According to PBEsol ΔSCF on r2SCAN+rVV10 geometries, a C atom (bonded to H, C and N; one of 2 alike) of intact adsorbed 1,3-dimethylimidazol-2-ylidene on amorphous SiO2 with 4.1 OH per nm² (coverage 0.69 per nm²) (remark: its lab check passed, but had no case like this; one small patch, and a learned potential made the glass; the surface is metastable, as it has a lower form; at best metastable, as a reacted form is lower) has an E_B(C 1s) (adsorbate-free surface E_vac = 0, calibrated to one experimental line) of 292.10 eV.